Calculated properties

| Crystal | Space group | Theory | Atomic volume [Å3/atom] |
|---|---|---|---|
| Y<sub>6</sub>MgIn<sub>5</sub> | Cmmm, no. 65 | r²SCAN | 26.5 |